First-principles data

formula; space group; method; remark; energy of formation [eV/atom]
Ga4Pb; I4/m, #87; DFT-PBEsol; -; 0.04
ordered Sr0.5Ca1.5Rh3Zn; R3m, #160; DFT-PBEsol; -; -0.40
ordered Si0.625Ge0.375; P1, #1; optB88-vdW; -; 0.19
SrSnN; P4/nmm, #129; DFT (r2SCAN); -; -0.58
Lu2NbBiO8; C2; SevenNet-0 (machine-learned potential); -; -2.59
CaNbSbO6; Cm, #8; DFT (r2SCAN); -; -2.51
ordered Hf0.25Zr0.25Ti0.5N; Pmm2, #25; hybrid DFT (HSE06); -; -1.70
Cd2Zn3STe4; R3m; DFT (LDA); -; -0.42
PdSe2Br2Cl4; P-1, #2; r2SCAN+rVV10; doubtful: it includes the strain energy of another functional's geometry; -0.50
Cu2ZrS3; C2/m, #12; hybrid DFT (HSE06); -; -1.05
Sn8PbSi; I-4, #82; r2SCAN+SOC; -; 0.07
YZr2N3; P-3m1; SCAN+rVV10; -; -2.08
Hf3ZrB2S2; P3m1; hybrid DFT (HSE06); doubtful: it includes the strain energy of another functional's geometry; -1.33
ScNaTe2; R3m, #160; DFT-PBEsol; -; -1.10
Yb4Sb2O; I4/mmm, #139; DFT-PBEsol; doubtful; -1.61
CoNiGeSi; Pmn21, #31; MS-PBEl; doubtful: it includes the strain energy of another functional's geometry; -0.39